crystal & case & functional & length of the shortest molybdenum–molybdenum bond [angstrom] & longest Mo–Mo bond length [angstrom] & bond length between surface Mo and adsorbate N [angstrom] \\
\hline
clean Mo(110) & surface Mo atom (bonded to 10 Mo, and to N of the adsorbate; 0.1 Å above the adsorbate-free surface's top heavy atom) beside intact adsorbed pyridine, surface coverage 0.89 nm⁻² & r²SCAN+rVV10 & 2.72 & 3.15 & 2.08 \\